| compound | system | theory | remark | nuclear quadrupole coupling constant C_Q of ⁷¹Ga [MHz] | η (EFG) |
|---|---|---|---|---|---|
| amorphous gallium zinc oxide with an atomic Ga:Zn ratio of 5:1 | Ga atom (bonded to 5 O; 3.24 Å from the defect) at an O vacancy with one H 2.8 Å away (charge -1; as H on metal; the missing O was bonded to 3 Ga; the metals nearest to the vacant site are Ga at 1.5 Å, Ga at 1.6 Å, Ga at 2.3 Å, Ga at 2.9 Å and Ga at 3.1 Å) | r²SCAN | such values missed their lab check; a learned potential made the glass; metals trap two of the electrons | 19.3 | 0.31 |
| amorphous indium gallium oxide with an atomic In:Ga ratio of 1:5 | Ga atom (bonded to 4 O; to 5 O without the defect; 2.16 Å from the defect) at an O vacancy with two H 4.0 and 5.8 Å away (charge +2; as one H on metal and a hydroxyl; the missing O was bonded to 3 Ga; the metals nearest to the vacant site are Ga at 2.1 Å, Ga at 2.2 Å, Ga at 2.6 Å, Ga at 2.8 Å and Ga at 3.0 Å) | r²SCAN | such values missed their lab check; a learned potential made the glass; includes a lasting rearrangement of the glass | -22.0 | 0.63 |